First-principles data

ordered RbCl0.8I0.2 in C2/m
functional: DFT (PBEsol)
remark: doubtful
hole eff. mass (directional harmonic avg.): 1.785 m0

(010)-oriented MgO4Os surface in Cmmm, 6.5-Å-thick slab
functional: rev-vdW-DF2
remark: doubtful: it includes the strain energy of another functional's geometry
specific surface energy: 0.8 J/m²

Cr2MnO8 in P-3, 2D form, N = 2 layers
functional: r2SCAN meta-GGA
conduction band minimum below the vacuum level: 7.2 eV

(11-20)-oriented CHfZr surface in P3m1, 4.9-Å-thick slab
functional: r2SCAN meta-GGA
specific surface energy: 2.5 J/m²

(010)-oriented Lu2S2Te surface in Immm, 10.4-Å-thick slab
functional: SG4
remark: doubtful: it includes the strain energy of another functional's geometry
specific surface energy: 0.4 J/m²

MoReS9TeW3 in Cm
functional: MACE-MPA-0 (machine-learned potential)
remark: doubtful: it includes the strain energy of another functional's geometry
E_f: -0.7 eV atom⁻¹

VPd in P4/mmm, (110) surface, 9.4 Å film
functional: DFT-LDA
remark: doubtful: it includes the strain energy of another functional's geometry
specific surface energy: 2.7 J/m²

AgCu5P in P4/mmm, neutral Cu-on-P antisite, 28-atom cell, from the pure elements
functional: PET-OMAD-S (machine-learned potential)
E_form: 1.4 eV

AsHfP in P4/nmm
functional: r2SCAN+SOC
calculated VBM–CBM gap: 0.0 eV

(110)-oriented Al2NiRh surface in Fm-3m, 8.3-Å-thick slab
functional: HSE03+SOC
remark: doubtful: it includes the strain energy of another functional's geometry
specific surface energy: 1.6 J/m²

Ca2Pd3Si in R-3m, neutral palladium monovacancy, 24-atom supercell
functional: r2SCAN meta-GGA
average outward movement of the atoms coordinating the defect site: -0.007 Å
maximum displacement of a host atom from its unrelaxed position: 0.120 Å

CoCr8 in I4/mmm
functional: DFT (PBEsol)
lowest optical-branch frequency at the BZ center (negative for an imaginary mode): 158.6 cm-1

(001)-oriented Ga2IrSc surface in P21/m, 9.6-Å-thick slab
functional: r2SCAN meta-GGA
specific surface energy: 1.2 J/m²

(101)-oriented Ca4InSb surface in P4/mmm, 17.2-Å-thick slab
functional: r2SCAN meta-GGA
conduction band minimum below the vacuum level: 2.3 eV

(001)-oriented C4Ta2Ti3 surface in C2/m, 6.5-Å-thick slab
functional: r2SCAN meta-GGA
mean nearest-neighbour (NN) spacing: 2.082 Å
height difference between the highest and lowest nuclei in the film: 4.910 Å
shortest interatomic distance d_min: 2.037 Å

Ta2O5 (tantalum pentoxide) in Cmmm, tellurium-on-tantalum substitution, 25% Te substitution
functional: r2SCAN meta-GGA
unit-cell parameter a: 3.890 Å
length of lattice vector b: 13.05 Å
c: 3.865 Å
⟨dNN⟩ (dopant site, 6-fold coordination): 2.034 Å
relative change in volume per atom: 1.581 %

cubic calcium metasilicate perovskite in Pm-3m, palladium-on-silicon substitution, 25% Pd substitution
functional: HSE06 hybrid DFT
unit-cell parameter a: 3.645 Å
⟨dNN⟩ (dopant site, 6-fold coordination): 1.917 Å
relative change in volume per atom: 6.695 %

HfSi8TiZr2 in Amm2, tantalum-on-zirconium substitution, 16.7% Ta substitution
functional: mBEEF
density of states within about 0.4 eV of the Fermi energy: 0.290 states/eV per atom

GaHf2N in R-3m
functional: mBEEF
density of states within about 0.2 eV of the Fermi energy: 0.345 states/eV per atom
average electron speed at the Fermi level: 5.457 10⁵ m/s

ordered Sn0.25Si0.75 in P3m1, aluminum-on-tin substitution (site 2 of 2), site fraction 1/8
functional: TM
remark: doubtful: it includes the strain energy of another functional's geometry
ΔE_sub: 0.0 eV

C-type thulium disilicate
functional: DFT (PBEsol)
remark: not the ground state
magnetic moment per atom: 0.4 μB per atom

IrMnMoSi in F-43m
functional: r2SCAN meta-GGA
remark: doubtful
magnetic moment per atom: 0.5 μB per atom

(111)-oriented L12 Co3V surface, 4.0-Å-thick slab
functional: DFT (PBEsol)
remark: doubtful
specific surface energy: 2.8 J/m²

Sc4Au3Sn in R-3m
functional: r2SCAN+SOC
density of states within about 0.4 eV of the Fermi energy: 0.650 states/eV per atom

MgAu4CuAl2 in R-3m
functional: r2SCAN meta-GGA
remark: doubtful
density of states within about 0.4 eV of the Fermi energy: 0.243 states/eV per atom

VCr4Al in P4/mmm, (101) surface, 10.9 Å film
functional: r2SCAN meta-GGA
remark: doubtful
magnetic moment per atom: 0.4 μB per atom

(100)-oriented NiSiZr surface in Imm2, 3.9-Å-thick slab
functional: DFT (PBEsol)
density of states within about 0.2 eV of the Fermi energy: 1.142 states/eV per atom

Co8Pd in I4/mmm, neutral palladium-on-cobalt antisite (next to 11 Co and 1 Pd), Pd-rich environment, 27 atoms per supercell
functional: DFT (PBEsol)
E_form: 0.4 eV

(10-11)-oriented F6PdTl2 surface in P-3m1, 10.4-Å-thick slab
functional: HLE16
conduction band minimum below the vacuum level: 7.7 eV

Ga5Al2N5As2 in Cm
functional: vdW-DF
calculated VBM–CBM gap: 0.0 eV

(110)-oriented AlRbS2 surface in Ama2, 5.2-Å-thick slab
functional: DFT (PBEsol)
valence band maximum below the vacuum level: 5.2 eV

AgAu2CuSn2 in Cmme
functional: HISS
calculated VBM–CBM gap: 0.0 eV